* CaZr4Zn5 [P4/mmm, #123], (110) surface plane, 7.1 Å thick layer: r²SCAN surface energy σ 1.5 J m-2
* MgNi2P2 [I4/mmm, #139], Co_Ni center, site fraction 1/10: LDA (remark: doubtful: it includes the strain energy of another functional's geometry) substitutional energy -0.1 eV
* TiPd8 [I4/mmm, #139], (001) surface plane, 5.8 Å thick layer: BLYP workfunction 4.4 eV
* Ba2AuP [R-3m], (11-20) surface, 4.6 Å film: r2SCAN+D3(BJ) E_vac − E_VBM 3.2 eV
* Sn2Si2CGe3 [Cmm2, #35]: PET-OMat-S (machine-learned potential) G_Hill 44.00 GPa, Young's modulus (Voigt–Reuss–Hill average) 109.0 GPa, Poisson's ratio ν_H in the Hill approximation 0.239, hardness (Vickers, empirical estimate) 6.644 GPa
* LaH2Cl, neutral V_H center (6-fold site) in a sheet, 72-atom cell, μ_i = μ_i(pure element): WC (remark: doubtful: it includes the strain energy of another functional's geometry) E_f 1.3 eV
* HfNbN2 [Pbcm], (110) surface, 8.0 Å film: HSE06 electronic density of states near the Fermi level (within about 0.2 eV) 0.342 states/eV per atom
* Pt3Pd7 [C2/m], (100) surface, 6.9 Å film: r2SCAN+SOC (remark: doubtful) electronic density of states near the Fermi level (within about 0.2 eV) 1.622 states/eV per atom
* infinite-layer SrCuO2, F_O center, site fraction 1/16: SevenNet-0 (machine-learned potential) substitutional energy -1.5 eV
* ZrCu2Sn [P63/mmc, #194]: r²SCAN ΔE_f -0.3 eV per atom
* InSn5 [Cmmm, #65], (010) surface plane, 21.6 Å thick layer: HSE06 workfunction 4.2 eV
* Rh2NiAl4 [R-3m], (0001) surface, 20.0 Å film: r²SCAN surface energy σ 1.6 J m-2
* HfTa5Ir10 [P2/m, #10]: r²SCAN ΔE_f -0.7 eV per atom
* KH3Cu2Se2O10 [C2/m]: r²SCAN max. atomic spin moment m_s 0.723 Bohr magnetons
* Y2Rh3Si [R-3m, #166], neutral B_i center, 24-atom cell, μ_i = μ_i(pure element): PET-OMAD-S (machine-learned potential) E_f 1.3 eV
* tetragonal rutile SnO2, Ag_Sn center, site fraction 1/8: LDA (remark: doubtful) total spin magnetic moment of the cell 0.500 Bohr magnetons, max. atomic spin moment m_s 0.166 Bohr magnetons
* Ge3As2P [C2/m, #12]: HSE06+D3(BJ) calculated minimum direct band gap 1.096 eV, orientationally averaged effective hole mass (harmonic average) 0.303 mₑ
* Mo4Rh8CoNi3 [Cm, #8]: HSE06 magnetic moment 0.3 μB/atom
* Ru2Ir2CuAl3 [R-3m, #166]: PET-OMAD-S (machine-learned potential) V/N 13 Å³ per atom
* CsZn4P3 [P4/mmm, #123]: evGW0@r2SCAN calculated width of the largest electronic gap close to E_F 0.965 eV, calculated electronic gap between occupied and empty levels 0.965 eV
* Ir3RuO8 [Immm, #71]: r2SCAN+rVV10 V/N 10 Å³ per atom
* Ca5MgTeS5 [Cm, #8]: HSE06 (remark: doubtful: it includes the strain energy of another functional's geometry) ΔE_f -2.0 eV per atom
* ScFeCo2Sb2 [Pmn21, #31], (010) surface plane, 8.2 Å thick layer: BEEF-vdW electronic density of states near the Fermi level (within about 0.2 eV) 0.728 states/eV per atom, spin polarisation in the vicinity of the Fermi level 2.75 %, max. atomic spin moment m_s 2.647 Bohr magnetons
* CsTlCu2Cl4 [I222, #23], (010) surface plane, 7.9 Å thick layer: PBEsol calculated minimum direct band gap 3.115 eV
* Co3Si [Pmmn, #59], (100) surface plane, 7.9 Å thick layer: r2SCAN+rVV10 surface energy σ 2.1 J m-2
* Al2SnTe [I-42d, #122]: r²SCAN (remark: doubtful) conduction-band effective mass 0.33 mₑ
* BaInTaO5 [C2/c]: HSE12s calculated minimum direct band gap 4.536 eV
* α-As2Te3 [C2/m], B substituting for Te (site 3 of 3), 1 in 18: PET-MAD-S 1.6+D3(BJ) (machine-learned potential) substitutional energy 2.3 eV
* Mn3CuSn2S8 [R3m, #160], neutral Mn_Sn center (6-fold site), calculated in a cell of 28 atoms: PBEsol+DMFT largest long-lived d-shell local moment in the paramagnetic state 2.014 Bohr magnetons, largest unscreened (instantaneous) d-shell local moment 2.568 Bohr magnetons
* CsLaTe2 [R-3m, #166]: BEEF-vdW orientationally averaged effective hole mass (harmonic average) 0.552 mₑ
* Ba5Sr4Mg [P4/mmm]: PBEsol bulk elastic modulus 11 GPa
* VPt3 [P21/m], (001) surface, 8.9 Å film: HSE06 calculated bandgap 0.0 eV